Simulation summary

When antipolar orthorhombic (Pbca) HfO2 with La on 12.5% of the cation sites and compensating vacancies on 3.12% of the O sites, with the dopants filling adjacent cation planes in turn, normal to the polar phase's b axis (stress-free, Hf28La4O62 cell) is calculated with r²SCAN+rVV10, the Q_Bader(La), mean is 2.13 e, the Q_Bader(Hf), mean is 2.72 e and the Q_Bader(O), mean is -1.36 e.